Simulation summary

Formula, Space group, Method, Conduction-band mass along the layers [m_0], Conduction-band density-of-states effective mass [m_0], Conduction band effective density of states Nc at 300 K [per cm³], Energy distance from the lowest conduction band to the next [eV], Hole eff. mass [m_0], in-plane hole mass [m_0]
monoclinic SnN2Se2, C2/m, r²SCAN+rVV10, 0.33, 1.5, 4.8e+19, 2.53, 0.64, 0.43
monoclinic TlTaOBr2Cl2, C2, r²SCAN+rVV10, 0.65, 2.8, 1.2e+20, 2.20, 0.65, 0.58
monoclinic BiIBr4, C2/c, r²SCAN+rVV10, 0.95, 3.0, 1.3e+20, 0.00, 1.7, 2.2
KHSO5·H2O, C2/c, r²SCAN+rVV10, 4.0, 4.9, 2.7e+20, 0.08, 25, 24